Simulation summary

Calculations on ZnS₂O₇ [P1̄] with r2SCAN meta-GGA yield a maximum polar-mode LO frequency ωLO of 1361 cm⁻¹.
With r2SCAN meta-GGA, we obtain for K₂ZnGe₂O₆ [C222₁] a maximum polar-mode LO frequency ωLO of 870 cm⁻¹.
With r2SCAN+U and HSE06, we obtain for NiSb2O4 [P42/mbc] a maximum polar-mode LO frequency ωLO of 720 cm⁻¹.
With r2SCAN meta-GGA, we obtain for Y₃RhO₆ [R3̄] a maximum polar-mode LO frequency ωLO of 644 cm⁻¹.
With r2SCAN meta-GGA, we obtain for Ba₃La₄O₉ [R3] a maximum polar-mode LO frequency ωLO of 596 cm⁻¹.
With r2SCAN and r2SCAN+rVV10, we obtain for SrLaPSe [R3m] a maximum polar-mode LO frequency ωLO of 289 cm⁻¹.
Calculations on MgGeF₆ [R3̄] with r2SCAN meta-GGA yield a maximum polar-mode LO frequency ωLO of 715 cm⁻¹.
Calculations on Na4SnO4 [P-1] with r2SCAN meta-GGA yield a maximum polar-mode LO frequency ωLO of 703 cm⁻¹.
Calculations on Zn2Si2As3P [C2] with r2SCAN meta-GGA yield a maximum polar-mode LO frequency ωLO of 470 cm⁻¹.
With r2SCAN meta-GGA, we obtain for Zn3BeS4 [R3m] a maximum polar-mode LO frequency ωLO of 621 cm⁻¹.
Calculations on K2Ni3S4 [Fddd] with r2SCAN meta-GGA yield a maximum polar-mode LO frequency ωLO of 367 cm⁻¹.
With r2SCAN+U and HSE06, we obtain for ZnFeSnF₆ [C2] a maximum polar-mode LO frequency ωLO of 499 cm⁻¹.
With r2SCAN meta-GGA, we obtain for monoclinic β-MoO₃ a maximum polar-mode LO frequency ωLO of 1016 cm⁻¹.
Calculations on C₅H₁₁CoNO₇S [P2₁] with r2SCAN+rVV10 and HSE06 yield a maximum polar-mode LO frequency ωLO of 3646 cm⁻¹.
With r2SCAN and r2SCAN+rVV10, we obtain for HgCdTe₂ [P4̄m2] a maximum polar-mode LO frequency ωLO of 156 cm⁻¹.
With r2SCAN and r2SCAN+rVV10, we obtain for C₅H₁₀ErNO₈ [P2₁] a maximum polar-mode LO frequency ωLO of 3268 cm⁻¹.
Calculations on LaAlWO₆ [P312] with r2SCAN meta-GGA yield a maximum polar-mode LO frequency ωLO of 786 cm⁻¹.
Calculations on ScSbO₃ [R3m] with r2SCAN meta-GGA yield a maximum polar-mode LO frequency ωLO of 705 cm⁻¹.
With r2SCAN meta-GGA, we obtain for Ag₃Sn₂Ge₃P₆ [I4̄3m] a maximum polar-mode LO frequency ωLO of 375 cm⁻¹.
With r2SCAN meta-GGA, we obtain for RbMg(CO₃)F [P6̄2m] a maximum polar-mode LO frequency ωLO of 1582 cm⁻¹.
Calculations on quartz-type GeO₂ with r2SCAN meta-GGA yield a maximum polar-mode LO frequency ωLO of 965 cm⁻¹.
Calculations on AgC₁₂N₂H₈Cl [C2] with r2SCAN and r2SCAN+rVV10 yield a maximum polar-mode LO frequency ωLO of 3163 cm⁻¹.
Calculations on BaSnN₂ [I4̄2d] with r2SCAN meta-GGA yield a maximum polar-mode LO frequency ωLO of 687 cm⁻¹.
With r2SCAN+U and HSE06, we obtain for YFeW₂O₈ [P1̄] a maximum polar-mode LO frequency ωLO of 907 cm⁻¹.